Q: What does rev-vdW-DF2 give for H substituting for one Cu atom in the first layer of the Cu(110) surface (H in a side position in the vacancy, including vacancy formation) (remark: this method missed its lab check on pure metals; metastable, as the impurity lies lower away from the site)?
A: The substitution energy (H taken from gaseous ½ H2, Cu returned to solid Cu) is 0.18 eV and the segregation energy (from the like site 3.7 Å deep, negative if this site is favored) is -1.13 eV.

Task: estimate the RPBE on rescaled rev-vdW-DF2 geometries result for substitutional Sn on the Ti site 1.3 Å below the Si-terminated C49-TiSi2(021) surface (lattice parameters a < c < b, relaxed Sn sits off-site) (remark: the same calculation in rev-vdW-DF2 missed its lab check on pure metals; the real surface would probably be partly covered by its own adatoms).
Answer: substitution energy (Sn taken from solid α-Sn, Ti returned to solid Ti) 2.20 eV

Q: What does RPBE on rescaled rev-vdW-DF2 geometries give for Rh substituting for one Ir atom at a depth of 2.3 Å in Al/Ir-terminated IrAl(110) (remark: the same calculation in rev-vdW-DF2 missed its lab check on pure metals)?
A: The substitution energy (Rh taken from solid Rh, Ir returned to solid Ir) is -0.31 eV and the segregation energy (from the like site 4.4 Å deep, negative if this site is favored) is -0.06 eV.

Q: What does PBEsol on r²SCAN geometries give for La substituting for W in amorphous W36Si14N50 (unweighted average over sites) (remark: not checked against measurements; a learned potential made the glass)?
A: The substitution energy (against bulk La and bulk W) is -0.94 eV.

Task: estimate the BEEF-vdW on rescaled rev-vdW-DF2 geometries result for Mg substituting for one Si atom at a depth of 3.8 Å in Co/Si-terminated CoSi2(110) (remark: the same calculation in rev-vdW-DF2 missed its lab check on pure metals).
Answer: substitution energy (Mg taken from solid Mg, Si returned to solid Si) 1.16 eV

Task: estimate the rev-vdW-DF2 result for Br in place of one Ti atom 5.1 Å below the Si/Ti-terminated TiSi(210) surface (axes b < c < a) (remark: this method missed its lab check on pure metals).
Answer: substitution energy (Br taken from gaseous HBr minus ½ H2, Ti returned to solid Ti) 5.62 eV

Q: What does r²SCAN+rVV10 on rescaled rev-vdW-DF2 geometries give for H occupying a single Ru vacancy in CsCl-type RuSi, 2.2 Å below the mixed Ru–Si termination of the (110) surface (H in a side position in the vacancy, including vacancy formation) (remark: the same calculation in rev-vdW-DF2 missed its lab check on pure metals)?
A: The substitution energy (H taken from gaseous ½ H2, Ru returned to solid Ru) is 2.69 eV and the segregation energy (from the like site 4.2 Å deep, negative if this site is favored) is -0.32 eV.

Q: What does RPBE on rescaled rev-vdW-DF2 geometries give for magnesium replacing one molybdenum atom 2.4 Å beneath the silicon-terminated (10-11) face of hexagonal MoSi2 (remark: the same calculation in rev-vdW-DF2 missed its lab check on pure metals; metastable, as a structure with a displaced host atom lies lower)?
A: The substitution energy (Mg taken from solid Mg, Mo returned to solid Mo) is 2.43 eV and the segregation energy (from the like site 4.6 Å deep, negative if this site is favored) is -0.21 eV.

Task: estimate the RPBE on rescaled rev-vdW-DF2 geometries result for Sn in place of one Si atom 1.6 Å below the Ni/Si-terminated NiSi(010) surface (axes b < a < c) (remark: the same calculation in rev-vdW-DF2 missed its lab check on pure metals; metastable, as a structure with a displaced host atom lies lower).
Answer: substitution energy (Sn taken from solid α-Sn, Si returned to solid Si) 1.38 eV and segregation energy (from the like site 5.0 Å deep, negative if this site is favored) -0.03 eV

Task: estimate the RPBE on rescaled rev-vdW-DF2 geometries result for a ferromagnetic Ni(100) slab with one Nb-for-Ni substitution 1.7 Å below the surface (remark: the same calculation in rev-vdW-DF2 missed its lab check on pure metals).
Answer: substitution energy (Nb taken from solid Nb, Ni returned to ferromagnetic solid Ni) -0.92 eV and segregation energy (from the like site 5.2 Å deep, negative if this site is favored) -0.22 eV

Q: What does r2SCAN give for Y on Ru's site in amorphous Ru50Ti50 (mean over sites) (remark: not checked against measurements; a learned potential made the glass)?
A: The substitution energy (against bulk Y and bulk Ru) is 1.68 eV.

Task: estimate the r²SCAN+rVV10 on rescaled rev-vdW-DF2 geometries result for one Pd atom filling a single W vacancy 5.1 Å beneath the Si-terminated (112) facet of tetragonal-phase WSi2 (remark: the same calculation in rev-vdW-DF2 missed its lab check on pure metals).
Answer: substitution energy (Pd taken from solid Pd, W returned to solid W) 1.47 eV

Task: estimate the RPBE on rescaled rev-vdW-DF2 geometries result for Sn substituting for one Ru atom at a depth of 2.1 Å in Al/Ru-terminated RuAl(110) (remark: the same calculation in rev-vdW-DF2 missed its lab check on pure metals).
Answer: substitution energy (Sn taken from solid α-Sn, Ru returned to solid Ru) 1.00 eV and segregation energy (from the like site 4.2 Å deep, negative if this site is favored) -0.48 eV

Task: estimate the r²SCAN+rVV10 on rescaled rev-vdW-DF2 geometries result for TiN(100) with one Ti at 0.2 Å depth replaced by H (H in a side position in the vacancy, including vacancy formation) (remark: the same calculation in rev-vdW-DF2 missed its lab check on pure metals).
Answer: substitution energy (H taken from gaseous ½ H2, Ti returned to solid Ti) 3.39 eV

Task: estimate the BEEF-vdW on rescaled rev-vdW-DF2 geometries result for H in place of one Al atom 4.3 Å below the Al/Rh-terminated RhAl(110) surface (H sits at the side of the vacancy, whose formation is included) (remark: the same calculation in rev-vdW-DF2 missed its lab check on pure metals).
Answer: substitution energy (H taken from gaseous ½ H2, Al returned to solid Al) 2.93 eV

Task: estimate the RPBE on r²SCAN geometries result for Ga substituting for Ta in amorphous Ta50N32O18 (unweighted average over sites) (remark: not checked against measurements; a learned potential made the glass).
Answer: substitution energy (against bulk Ga and bulk Ta) 1.13 eV

Q: What does r2SCAN give for Hf substituting for Ru in amorphous Ru50Zr50 (unweighted average over sites) (remark: not checked against measurements; a learned potential made the glass)?
A: The substitution energy (against bulk Hf and bulk Ru) is 0.80 eV.

Q: What does rev-vdW-DF2 give for Ta substituting for one Mo atom at a depth of 0.7 Å in Mo(111) (remark: this method missed its lab check on pure metals)?
A: The substitution energy (Ta taken from solid Ta, Mo returned to solid Mo) is -0.20 eV and the segregation energy (from the like site 5.2 Å deep, negative if this site is favored) is 0.17 eV.

Q: What does rev-vdW-DF2 give for Sb substituted for one Ta atom 0.6 Å beneath the N-terminated (10-11) surface of ε-TaN (off-site relaxation of Sb) (remark: this method missed its lab check on pure metals; metastable, as a structure with a displaced host atom lies lower)?
A: The substitution energy (Sb taken from gaseous SbH3 minus 3/2 H2, Ta returned to solid Ta) is 0.12 eV.

Q: What does r2SCAN give for Be substituting for Ir in amorphous Ir45Ta55 (unweighted average over sites) (remark: not checked against measurements; a learned potential made the glass; only 2 sites gave a value)?
A: The substitution energy (against bulk Be and bulk Ir) is 0.79 eV.

Q: What does PBEsol on r²SCAN geometries give for Ge on W's site in amorphous Ru46W28N26 (mean over sites) (remark: not checked against measurements; a learned potential made the glass; only 2 sites gave a value)?
A: The substitution energy (against bulk Ge and bulk W) is 1.32 eV.

Task: estimate the rev-vdW-DF2 result for H substituting for one W atom in the first layer of the W(100) surface (H in a side position in the vacancy, including vacancy formation) (remark: this method missed its lab check on pure metals; metastable, as the impurity lies lower away from the site).
Answer: substitution energy (H taken from gaseous ½ H2, W returned to solid W) -0.13 eV and segregation energy (from the like site 4.6 Å deep, negative if this site is favored) -3.53 eV

Task: estimate the rev-vdW-DF2 result for a single H-for-Co substitution 4.3 Å under the mixed Co–Si termination of CoSi(100) (H in a side position in the vacancy, including vacancy formation) (remark: this method missed its lab check on pure metals; the clean slab may be magnetic).
Answer: substitution energy (H taken from gaseous ½ H2, Co returned to ferromagnetic solid Co) 1.82 eV

Q: What does r2SCAN give for Ag substituting for Zr in amorphous Ni50Zr50 (unweighted average over sites) (remark: not checked against measurements; a learned potential made the glass; only 2 sites gave a value)?
A: The substitution energy (against bulk Ag and bulk Zr) is 0.53 eV.

Q: What does BEEF-vdW on rescaled rev-vdW-DF2 geometries give for Sc substituting for one Rh atom at a depth of 2.2 Å in Rh(111) (remark: the same calculation in rev-vdW-DF2 missed its lab check on pure metals)?
A: The substitution energy (Sc taken from solid Sc, Rh returned to solid Rh) is -2.56 eV and the segregation energy (from the like site 4.3 Å deep, negative if this site is favored) is -0.51 eV.

Task: estimate the r²SCAN+rVV10 on rescaled rev-vdW-DF2 geometries result for Sb in place of one Al atom 5.7 Å below the Al-terminated NiAl(100) surface (remark: the same calculation in rev-vdW-DF2 missed its lab check on pure metals; the clean slab may be magnetic).
Answer: substitution energy (Sb taken from gaseous SbH3 minus 3/2 H2, Al returned to solid Al) 0.93 eV

Task: estimate the RPBE on r²SCAN geometries result for V on Ta's site in amorphous Ir45Ta55 (mean over sites) (remark: not checked against measurements; a learned potential made the glass; only 2 sites gave a value).
Answer: substitution energy (against bulk V and bulk Ta) -0.22 eV

Q: What does BEEF-vdW on rescaled rev-vdW-DF2 geometries give for Nb substituting for one Ta atom at a depth of 4.6 Å in Ta(110) (remark: the same calculation in rev-vdW-DF2 missed its lab check on pure metals)?
A: The substitution energy (Nb taken from solid Nb, Ta returned to solid Ta) is -0.01 eV.

Q: What does BEEF-vdW on rescaled rev-vdW-DF2 geometries give for a single Pd_Ru defect on a site 2.3 Å under the stepped (10-15) surface of Ru (remark: the same calculation in rev-vdW-DF2 missed its lab check on pure metals)?
A: The substitution energy (Pd taken from solid Pd, Ru returned to solid Ru) is 0.74 eV and the segregation energy (from the like site 3.9 Å deep, negative if this site is favored) is 0.19 eV.

Q: What does r²SCAN+rVV10 on rescaled rev-vdW-DF2 geometries give for a single H-for-Sc substitution in the terminating Sc plane of ScSi(010) (axes c < a < b, H sits at the side of the vacancy, whose formation is included) (remark: the same calculation in rev-vdW-DF2 missed its lab check on pure metals)?
A: The substitution energy (H taken from gaseous ½ H2, Sc returned to solid Sc) is 2.07 eV and the segregation energy (from the like site 4.8 Å deep, negative if this site is favored) is -1.14 eV.

Task: estimate the rev-vdW-DF2 result for a single I_Si defect in the first atomic layer of Ti5Si3(0001) (Si/Ti termination) (off-site relaxation of I) (remark: this method missed its lab check on pure metals).
Answer: substitution energy (I taken from gaseous HI minus ½ H2, Si returned to solid Si) -1.21 eV

Q: What does RPBE on r²SCAN geometries give for V at an Ru site in a-Ru80P20 (unweighted average over sites) (remark: not checked against measurements; a learned potential made the glass)?
A: The substitution energy (against bulk V and bulk Ru) is -1.07 eV.